Q: What does HISS give for an N-decorated regular Si-Si bond near the SiO₂/Si(001) interface (0.2 Å into the amorphous SiO2 from interface 2) (remark: one site in one model; the defect moves or rebonds away from this site; the same calculation in HSE06 missed its lab check)?
A: The transition level above valence band of Si (+1/0) is 0.90 eV.

Task: estimate the DFT (r2SCAN) result for an Cl-decorated regular Si-Si bond near the Si₄O₅N₂/Si(001) interface (1.0 Å into the Si from interface 1) (remark: one site in one model; one charge is only metastable; the passivant doesn't stay bonded at the defect; the defect moves or rebonds away from this site; its rebonding leaves an atom further out short of a bond; the same calculation in HSE06 missed its lab check).
Answer: transition level above valence band of Si (0/-1) -0.01 eV

Q: What does DFT (r2SCAN) give for near-interface N vacancy in Si₃N₄/Si(001) (0.3 Å into the amorphous Si3N4 from interface 1) (remark: one site in one model; one charge is only metastable; a nearby site is lower; a lower state of another sort isn't counted; the carrier is trapped on other atoms nearby; the defect moves or rebonds away from this site; the same calculation in HSE06 missed its lab check)?
A: The transition level above valence band of Si (+1/0) is -0.28 eV.

Q: What does HISS give for a Si vacancy with added 2 H near the interface of HfO2/SiO2 on Si(001) (3.0 Å into the Si from interface 1, the upper (001) face of Si against SiO2) (remark: one site in one model; one charge is only metastable; the same calculation in HSE06 missed its lab check)?
A: The transition level above valence band of Si (+2/+1) is -0.16 eV and the transition level above valence band of Si (-1/-2) is 1.80 eV.

Task: estimate the HISS result for near-interface N vacancy in Si₂N₂O/Si(001) (0.2 Å into the Si from interface 1, at a site bonded to 3 Si) (remark: one site in one model; the same calculation in HSE06 missed its lab check).
Answer: transition level above valence band of Si (0/-1) 1.08 eV

Task: estimate the TASK result for H interstitial close to the Si(001)/Al₂O₃ interface (0.2 Å into the amorphous Al2O3 from interface 1, the upper (001) face of Si against Al2O3, bonded to 1 O at charge +1, bonded to 1 Si at charge -1) (remark: one site in one model; a metastable level in HSE06; includes a wider rearrangement of the stack; its rebonding leaves an atom further out short of a bond; not converged with the cell's size; its depth differs with its charge; the same calculation in HSE06 missed its lab check).
Answer: transition level above valence band of Si (+1/0) 0.46 eV

Q: What does DFT (r2SCAN) give for interstitial H near the interface of Hf₀.₅Zr₀.₅O₂/SiO₂ on Si(001) (3.1 Å into the amorphous Hf0.5Zr0.5O2 from interface 2, the first interface of SiO2 with Hf0.5Zr0.5O2, bonded to 1 O at charge +1, bonded to 2 Hf + 1 Zr at charge -1) (remark: one site in one model; the glass itself may hold the carrier; the same calculation in HSE06 missed its lab check)?
A: The transition level above valence band of Si (+1/-1) is 0.74 eV.

Task: estimate the DFT (r2SCAN) result for the V_O + 2H defect close to the HfO₂/Si(001) interface (6.5 Å into the amorphous HfO2 from interface 1, the upper (001) face of Si against HfO2) (remark: one site in one model; the same calculation in HSE06 missed its lab check).
Answer: transition level above valence band of Si (+2/0) 0.67 eV

Task: estimate the TASK result for interstitial H near the interface of ZrO₂/SiO₂ on Si(001) (1.0 Å into the amorphous ZrO2 from interface 3, the second interface of SiO2 with ZrO2, bonded to 1 O at charge +1, bonded to 2 Zr at charge -1) (remark: one site in one model; one charge is only metastable; the H stays a proton, with its electrons on the stack's own atoms; not converged with the cell's size; its depth differs with its charge; the same calculation in HSE06 missed its lab check).
Answer: transition level above valence band of Si (0/-1) -1.54 eV

Task: estimate the TASK result for an O vacancy near the interface of Al2O3/SiO2 on Si(001) (0.9 Å into the amorphous SiO2 from interface 4, the lower (001) face of Si against SiO2, at a site bonded to 2 Si) (remark: one site in one model; a metastable level in HSE06; includes a wider rearrangement of the stack; not converged with the cell's size; the same calculation in HSE06 missed its lab check).
Answer: transition level above valence band of Si (+2/+1) 0.01 eV

Q: What does hybrid DFT (HSE06) give for Cu on Si's site near the interface of pseudomorphic Si0.75Ge0.25 on Si(001) (2.0 Å into the Si0.75Ge0.25 from interface 1, at a site bonded to 4 Si) (remark: one site in one model)?
A: The transition level above valence band of Si (-1/-2) is 0.98 eV and the transition level below conduction band of Si (-1/-2) is 0.14 eV.